{"compound": "Ti₄SnTe₈", "space_group": "R3̄m, #166", "system": "neutral nitrogen interstitial, 26-site supercell, all Δμ = 0 relative to the elemental phases", "method": "DFT (LDA)", "remark": "doubtful: it includes the strain energy of another functional's geometry", "formation energy [eV]": -1.0}